| formula | space group | case | theory | remark | specific surface energy [J/m^2] |
|---|---|---|---|---|---|
| InGaN2 | P3m1 | (11-20) surface, 5.0 Å film | PET-OMat-S+D3(BJ) (machine-learned potential) | - | 1.64 |
| ferroelectric LiNbO3 | R3c | (11-20) surface, 10.3 Å film | DFT-LDA | doubtful: it includes the strain energy of another functional's geometry | 1.47 |
| fluorite-type PtSn2 | Fm-3m | (111) surface, 11.2 Å film | AM05 | doubtful: it includes the strain energy of another functional's geometry | 0.57 |
| platinum palladium silicide PtPdSi | C2/m, monoclinic | (010) slab, 3.9 Å film | GGA-PBEsol | - | 1.63 |
| Zn5S2Se2Te | R3m, rhombohedral | (11-20) slab, 4.0 Å film | GGA-PBE | - | 0.19 |
| zircon-type ZrSiO4 | - | (110) slab, 7.1 Å film | rigid-ion Morse (force field) | - | 2.28 |
| HfSiO4 | I4_1/amd, tetragonal | (110) slab, 11.7 Å film | r2SCAN meta-GGA | - | 1.51 |
| intermetallic BaPb | Cmcm, orthorhombic | (100) slab, 5.3 Å film | GGA-PBEsol | - | 0.66 |